First-principles data

Formula	Symmetry	Case	Method	Result
PbK2P4O12	I-4	for T = 300 K	DFT-r2SCAN	four-phonon scattering as a percentage of all scattering of heat-carrying phonons 9; wave-like tunneling share of κ_L in percent 33
FeNi2RhN (iron nickel rhodium nitride)	P4/mmm	-	r2SCAN + spin-orbit coupling	orbital contribution to the Fe magnetic moment with spins oriented along the c axis 0.069 Bohr magnetons; orbital contribution to the Rh magnetic moment with spins oriented along the c axis 0.084 Bohr magnetons; orbital moment of Fe for a-axis magnetisation 0.029 Bohr magnetons
In3AgPtIrY3	P-6	-	DFT-r2SCAN	energy of the lowest-lying plasmon 11.88 eV; hyperbolic bandwidth 0.00 eV
Ca-Ni-Pt-Zn compound Ca2NiPtZn	Imm2	-	DFT-r2SCAN	electric field gradient (EFG) V_zz at platinum nuclei -32.9 ×10²¹ V/m²; asymmetry parameter of the electric field gradient at Pt 0.68